Simulation summary

r2SCAN with HSE06 band edges run on Sn3In4O12 (space group P1, #1), In antisite on the Sn site (InSn), at (0.26, 0.08, 0.54), Wyckoff 1a finished: unpaired-electron count n_unp at a net charge of +1 = 0.00, unpaired-electron count n_unp at a net charge of 0 = 1, unpaired-electron count n_unp at a net charge of -1 = 0.00
r2SCAN with HSE06 band edges run on AlCd2AgO4 (space group I-42m, #121), Co incorporated on the Al sublattice (CoAl) finished: unpaired-electron count n_unp at a net charge of +1 = 5, unpaired-electron count n_unp at a net charge of 0 = 4
r2SCAN with HSE06 band edges run on YWN3 (space group C2/c), interstitial W (remark: further charges may be stable) finished: unpaired-electron count n_unp at a net charge of +6 = 0.00, unpaired-electron count n_unp at a net charge of +4 = 0.00, unpaired-electron count n_unp at a net charge of +3 = 1, unpaired-electron count n_unp at a net charge of +2 = 0.00, unpaired-electron count n_unp at a net charge of +1 = 1, unpaired-electron count n_unp at a net charge of 0 = 0.00
r2SCAN with HSE06 band edges run on zinc-blende GaAs (space group F-43m, #216), Zr incorporated on the Ga sublattice (ZrGa) finished: unpaired-electron count n_unp at a net charge of +1 = 0.00, unpaired-electron count n_unp at a net charge of 0 = 1
r2SCAN+rVV10 with HSE06 band edges run on CdYCsSe3 (space group Cmcm, #63), Cs vacancy (VCs) (remark: further charges may be stable) finished: unpaired-electron count n_unp at a net charge of 0 = 1, unpaired-electron count n_unp at a net charge of -1 = 0.00
r2SCAN with HSE06 band edges run on zinc-blende ZnO, Zn vacancy (VZn) finished: unpaired-electron count n_unp at a net charge of -1 = 1, unpaired-electron count n_unp at a net charge of -2 = 0.00
r2SCAN+rVV10 with HSE06 band edges run on InBiBa2Se5 (space group Cmc21, #36), Sn incorporated on the In sublattice (SnIn) finished: unpaired-electron count n_unp at a net charge of +1 = 0.00, unpaired-electron count n_unp at a net charge of 0 = 1, unpaired-electron count n_unp at a net charge of -1 = 0.00
r2SCAN with HSE06 band edges run on RuVAs (space group F-43m, #216), As vacancy (Vac_As) finished: unpaired-electron count n_unp at a net charge of +1 = 0.00, unpaired-electron count n_unp at a net charge of 0 = 1
r2SCAN with HSE06 band edges run on GaCu2BS4 (space group I-4, #82), Be incorporated on the B sublattice (BeB) finished: unpaired-electron count n_unp at a net charge of 0 = 1, unpaired-electron count n_unp at a net charge of -1 = 0.00
r2SCAN with HSE06 band edges run on Mg2NF (space group I41/amd, #141), N antisite on the F site (NF) finished: unpaired-electron count n_unp at a net charge of +1 = 3, unpaired-electron count n_unp at a net charge of 0 = 2, unpaired-electron count n_unp at a net charge of -1 = 1, unpaired-electron count n_unp at a net charge of -2 = 0.00
r2SCAN+rVV10 with HSE06 band edges run on ordered Hg0.25Cd0.75Cl2 (space group R-3m, #166), Hg interstitial (Hg_i) (remark: further charges may be stable) finished: unpaired-electron count n_unp at a net charge of +2 = 0.00, unpaired-electron count n_unp at a net charge of +1 = 1, unpaired-electron count n_unp at a net charge of 0 = 0.00
r2SCAN with HSE06 band edges run on MgNb2O6 (space group Pbcn), interstitial O finished: unpaired-electron count n_unp at a net charge of +3 = 1, unpaired-electron count n_unp at a net charge of +2 = 0.00, unpaired-electron count n_unp at a net charge of +1 = 1, unpaired-electron count n_unp at a net charge of 0 = 0.00, unpaired-electron count n_unp at a net charge of -2 = 0.00
r2SCAN with HSE06 band edges run on AlAsO4 (space group P3121, #152), N incorporated on the O sublattice (NO), 6c lattice site at (0.12, 0.71, 0.79) in reduced coordinates finished: unpaired-electron count n_unp at a net charge of +1 = 2, unpaired-electron count n_unp at a net charge of 0 = 1, unpaired-electron count n_unp at a net charge of -1 = 0.00
r2SCAN with HSE06 band edges run on Mg4P6N12S (space group I-43m, #217), Mg vacancy (VMg) finished: unpaired-electron count n_unp at a net charge of -1 = 1, unpaired-electron count n_unp at a net charge of -2 = 0.00
r2SCAN with HSE06 band edges run on chalcopyrite CuBSe2, Se vacancy (VSe) (remark: further charges may be stable) finished: unpaired-electron count n_unp at a net charge of +2 = 0.00, unpaired-electron count n_unp at a net charge of 0 = 0.00, unpaired-electron count n_unp at a net charge of -1 = 1
r2SCAN with HSE06 band edges run on pyrochlore Hf2La2O7, Hf vacancy (VHf) finished: unpaired-electron count n_unp at a net charge of +4 = 2, unpaired-electron count n_unp at a net charge of +1 = 1, unpaired-electron count n_unp at a net charge of 0 = 0.00, unpaired-electron count n_unp at a net charge of -1 = 1, unpaired-electron count n_unp at a net charge of -2 = 0.00, unpaired-electron count n_unp at a net charge of -4 = 0.00
r2SCAN+rVV10 with HSE06 band edges run on C16H12N2O8 (space group P-1, #2), F incorporated on the O sublattice (FO), atomic position 2i: 0.31, 0.17, 0.72 finished: unpaired-electron count n_unp at a net charge of +1 = 0.00, unpaired-electron count n_unp at a net charge of 0 = 1, unpaired-electron count n_unp at a net charge of -1 = 0.00
r2SCAN with HSE06 band edges run on Hg2CuBS4 (space group I-4, #82), S antisite on the B site (SB) finished: unpaired-electron count n_unp at a net charge of +1 = 0.00, unpaired-electron count n_unp at a net charge of 0 = 1, unpaired-electron count n_unp at a net charge of -1 = 0.00
r2SCAN with HSE06 band edges run on Ag6W3O20Te4 (space group C2/c, #15), Ag vacancy (VAg), 8f site at (0.18, 0.18, 0.98) (remark: further charges may be stable) finished: unpaired-electron count n_unp at a net charge of 0 = 1, unpaired-electron count n_unp at a net charge of -1 = 0.00
r2SCAN with HSE06 band edges run on ordered Sc0.5Al0.5N (space group Pmc21, #26), N vacancy (VN), at (0, 0.18, 0.56), Wyckoff 2a finished: unpaired-electron count n_unp at a net charge of +3 = 0.00, unpaired-electron count n_unp at a net charge of +2 = 1, unpaired-electron count n_unp at a net charge of +1 = 0.00, unpaired-electron count n_unp at a net charge of 0 = 1, unpaired-electron count n_unp at a net charge of -1 = 0.00, unpaired-electron count n_unp at a net charge of -2 = 1
r2SCAN with HSE06 band edges run on ScGeSbO6 (space group P42nm, #102), Si incorporated on the Sb sublattice (SiSb) (remark: further charges may be stable) finished: unpaired-electron count n_unp at a net charge of 0 = 1, unpaired-electron count n_unp at a net charge of -1 = 0.00
r2SCAN with HSE06 band edges run on Al4Sc2Ba6O15 (space group P2/c, #13), Ba vacancy (VBa), Wyckoff site 4g, x = 0.03, y = 0.25, z = 0.59 (remark: further charges may be stable) finished: unpaired-electron count n_unp at a net charge of 0 = 0.00, unpaired-electron count n_unp at a net charge of -1 = 1, unpaired-electron count n_unp at a net charge of -2 = 0.00
r2SCAN with HSE06 band edges run on Ti3Zn2O8 (space group P4332, #212), N incorporated on the O sublattice (NO), 8c lattice site at (0.39, 0.39, 0.39) in reduced coordinates (remark: further charges may be stable) finished: unpaired-electron count n_unp at a net charge of +3 = 0.00, unpaired-electron count n_unp at a net charge of +2 = 1, unpaired-electron count n_unp at a net charge of -1 = 0.00
r2SCAN+rVV10 with HSE06 band edges run on C9H6CrO3 (space group P21/m, #11), Cr vacancy (VCr) finished: unpaired-electron count n_unp at a net charge of 0 = 0.00, unpaired-electron count n_unp at a net charge of -1 = 1, unpaired-electron count n_unp at a net charge of -2 = 0.00